Computed values

The (101) surface plane of BNi2 (I4/mcm) (6.4 Å slab) was studied in r2SCAN, where its mean distance to the nearest neighbour equals 2.018 Å, its distance between the film's outermost nuclei equals 5.179 Å and its shortest distance between two atoms equals 1.970 Å.
Within PBE+D3(BJ), a two-dimensional crystal of tetragonal OSn (3-layer stack) is found to have a cleavage energy of 0.6 J/m2.
The (010) surface plane of GeN4Si2 (P21/m) (4.5 Å slab) was studied in PBE+D3, where its computed smallest direct gap equals 0.628 eV.
The (10-10) surface of MgAl (R-3m) (6.2 Å film) was studied in EAM (force field), where its surface energy equals 0.7 J/m2.
A sheet of Hf4SeS7 was studied in PBE, where its energy of formation equals -1.6 eV/atom.
The (0001) surface plane of phenacite-type Ge3N4 (4.7 Å slab) was studied in r2SCAN, where its computed band gap equals 0.7 eV.
Within PBEsol, Bi substituting for Ti in TiOTe (P3m1) (1 in 9) is found to have a lattice constant a of 3.351 Å, a lattice constant c of 5.832 Å, a mean distance from the doped site to its 3 nearest neighbours of 2.551 Å and a change in volume per atom of 1.589 %.
Within PBEsol, the (100) surface plane of InN2Sc (C2/m) (4.8 Å slab) is found to have a work function of 3.5 eV.
B2Fe3Ni (Fmm2) was studied in PET-OMat-S (machine-learned potential), where its shear modulus (Hill average) equals 112.5 GPa and its Young's modulus (Hill average) equals 288.6 GPa.
C4Nb3W (Pm-3m) was studied in PBEsol, where its density of states within about 0.4 eV of the Fermi level equals 0.396 states/eV per atom.
Within PBE+D3(BJ), the (0001) surface plane of In2Li (P-3m1) (14.4 Å slab) (remark: doubtful: the k-mesh, or the interpolation on it, may be too coarse) is found to have a work function of 4.2 eV.
Within r2SCAN, Sr at the Ba position in Ba2O6TaZr (Cmmm) (1 out of 6) is found to have a density of states within about 0.4 eV of the Fermi level of 0.192 states/eV per atom.